DFT results

We ran rVV10 on SnNbTe4 (P3m1) (+0.75% biaxial strain in the (0001) plane) and found that its cell parameter a is 3.989 angstrom, its cell length c is 13.70 angstrom, its theoretical density is 6.353 g/cm^3, its average nearest-neighbor distance is 2.932 angstrom, its shortest Te nearest-neighbour distance is 2.885 angstrom and its distance from tellurium to the furthest atom in its first coordination sphere is 2.982 angstrom.

We ran r2SCAN on IrCaS2O (Cmcm) (at 5 GPa) and found that its cell parameter a is 3.576 angstrom, its b is 10.96 angstrom, its cell length c is 7.923 angstrom, its theoretical density is 6.682 g/cm^3, its average nearest-neighbor distance is 2.248 angstrom and its shortest Ir nearest-neighbour distance is 2.154 angstrom.